Simulation summary

Within rev-vdW-DF2, a sheet of Sb2Se2Te (+3% biaxial strain in its plane) (remark: without LO-TO splitting) is found to have a highest-frequency Γ mode without LO–TO splitting of 179 cm^-1. Cd1 Ge1 N2 (R3m, no. 160) was studied in GGA-PBE, where its computed bandgap energy equals 0.00 eV. WMoN2 (Imm2) (+1% uniaxial strain along [100]) was studied in SevenNet-l3i5 (machine-learned potential), where its strain energy equals 1.059 meV/atom and its applied uniaxial stress (σ > 0 for tension) equals 3.269 GPa. TaWMo3N5 (P3m1) was studied in PET-OMAD-S (machine-learned potential), where its formation energy equals -0.65 eV/atom.